Crystal  System  Functional  Remark  Energy relative to the polar Pca21 phase [meV per formula unit]
tetragonal (P42/nmc) Hf0.5Zr0.5O2 co-doped with 6.25 at.% Sr and 6.25 at.% W (cation basis)  fully relaxed, single Hf14Zr14Sr2W2O64 SQS  r2SCAN+rVV10  this method missed its lab check; the tetragonal cell is distorted, and is tetragonal only on average  -6.8
6.25 cat.% Al-doped tetragonal (P42/nmc) ZrO2 with charge-compensating vacancies on 1.56% of the oxygen sites and the dopants filling consecutive cation planes perpendicular to the c axis of the polar phase  no external stress, supercell composition Zr30Al2O63  HSE06 on r2SCAN+rVV10 geometries  the same calculation in r2SCAN+rVV10 missed its lab check  11.5
monoclinic ZrO2, space group P21/c, with Ba on 3.12% and Ta on 6.25% of cation sites  fully relaxed, single Zr29Ta2BaO64 SQS  PBEsol  not checked against measurements  -44.2
antipolar orthorhombic (Pbca) Hf0.75Zr0.25O2 with La on 12.5% of the cation sites and compensating vacancies on 3.12% of the O sites  stress-free, one quasi-random Hf21Zr7La4O62 cell  r2SCAN  not checked against measurements  -3.1